Calculated properties

Formula; Symmetry; Case; Theory; Remark; Result; experiment
Zn2AlO2(AsO4); P2/c; -; r2SCAN+rVV10; -; "ρ 5.29 g/cm^3; formation energy with respect to competing phases 29 meV/atom; cohesive energy 4.75 eV atom⁻¹"; -
CoAgSnGe2 (cobalt silver tin germanide); P-421m; -; r²SCAN; -; net magnetization 0.0 μB/atom; -
MgTiTe (magnesium titanium telluride); I4/mmm; -; r2SCAN+rVV10; -; net magnetization 0.0 μB/atom; -
Ti4N5 (titanium nitride); I4/m; -; r²SCAN; -; bulk modulus B_0 237 GPa; -
Mo2NiB2; P4/mbm; -; r²SCAN; -; "ρ 8.80 g/cm^3; formation energy with respect to competing phases 65 meV/atom; cohesive energy 6.10 eV atom⁻¹; N(E_F) 0.39 per eV per atom"; Mo2NiB2 (Immm): density = 8.4 g/cm³
W26S53 (tungsten sulfide); P1; -; r2SCAN+D4; -; calculated band-gap energy 1.3 eV; -
CuPO4; Pnma; -; r2SCAN+U; -; ΔE_f -1.7 eV atom⁻¹; -
BeCrN2 (beryllium chromium nitride); R3m; -; HSE06; -; calculated E_g (direct) 1.88 eV; -
Cu5Te2F; P4/mmm; -; r2SCAN+rVV10; -; ΔE_f -0.2 eV atom⁻¹; -
SrZnTe2 (strontium zinc telluride); P21/m; -; r²SCAN; -; "ρ 5.06 g/cm^3; formation energy with respect to competing phases 56 meV/atom; cohesive energy 3.20 eV atom⁻¹"; -
cubic perovskite SrCoO3; Pm-3m; j: 1.15, double counting: following, bands: r2scan, kelvin: 600; r2SCAN+DMFT at 600 K with J = 1.15 eV; -; magnetic-ion contribution to the states at the poorer edge of the DMFT gap (0 if there is no gap or a wide band sets it) 0.00 %; -
FrK2As (francium potassium arsenide); Fm-3m; (210)-oriented surface; r²SCAN; perhaps lowered by a distortion; surface energy per unit area 0.2 J/m2; -
Fe4Ge3 (iron germanide); P-3m1; -; r²SCAN; -; cell volume per atom 15 Å3/atom; -
V7O8 (vanadium oxide); I-42m; element: Li; r²SCAN; -; "average binding energy of interstitial Li 1.58 eV; average lithium insertion voltage 1.58 V; relative volume change on filling with lithium 1.7 %; energy above competing phases after full Li insertion 24 meV/atom; maximum strain on full Li insertion 0.90 %"; -
TiV2O4; Pnma; -; r2SCAN+U; -; "shear modulus G 55 GPa; modulus of elasticity 144 GPa"; -
Ba2CrRuO6; P-3m1; -; r²SCAN; -; "shear modulus G 81 GPa; modulus of elasticity 203 GPa"; -
ScGeNbO6; P21/c; -; r²SCAN; -; calculated E_g (direct) 3.41 eV; -
Ag3ScO3 (silver scandium oxide); P-1; -; PET-MAD, harmonic, on a structure that the potential relaxed and DFT didn't; -; "MLIP-predicted lowest ω_opt(Γ) (< 0 if imaginary) 6 1/cm; highest zone-centre mode wavenumber from an ML force field neglecting LO/TO splitting 674 1/cm; lowest cell-doubling zone-boundary phonon frequency (MLIP, imaginary modes shown as negative) -15 1/cm; most negative phonon frequency (MLIP, 0 if no imaginary modes) -15 1/cm; MLIP maximum phonon frequency 674 1/cm"; -
SrZn2MoN4 (strontium zinc molybdenum nitride); Pc; -; r²SCAN; -; calculated band-gap energy 2.4 eV; -
Pt2Se (platinum selenide); P-1; NSP calculation; r2SCAN+rVV10; -; ΔE_f -0.3 eV atom⁻¹; -
SiB2O5; P212121; -; HSE06; -; calculated E_g (direct) 8.35 eV; -
AgInO(AsO4); C2/c; -; r2SCAN+rVV10; -; ΔE_f -1.2 eV atom⁻¹; -
Ti7Ru10Si3; R-3m; no spin; r²SCAN; -; cell volume per atom 14 Å3/atom; -
ZnNi2GeO5; Imma; -; r2SCAN+U; -; formation energy with respect to competing phases 30 meV/atom; -
Cd3IrO6 (cadmium iridium oxide); P-31c; -; r²SCAN; -; calculated E_g (direct) 0.46 eV; -
(001) Zr4TaWTc4C5 surface; P4mm; -; r²SCAN; -; surface energy per unit area 1.6 J/m2; -
K3Mg3Al5Ir4O24; P312; -; r2SCAN+rVV10; -; bulk modulus B_0 56 GPa; -
NbMn2AlC2 (niobium manganese aluminum carbide); P63/mmc; (10-12)-oriented surface; PBEsol; -; surface energy per unit area 2.2 J/m2; -
CaNi3Se4 (calcium nickel selenide); P-6m2; -; r²SCAN; -; net magnetization 0.0 μB/atom; -
YCu3O6 (yttrium copper oxide); P21/c; -; r²SCAN; -; net magnetization 0.0 μB/atom; -
NiTh4N3 (nickel thorium nitride); Cmcm; (111)-oriented surface, NSP calculation; r²SCAN; -; surface energy per unit area 1.2 J/m2; -
intermetallic Fe3CoAl4; P4/mmm; -; r²SCAN; -; "shear modulus G 95 GPa; modulus of elasticity 233 GPa"; -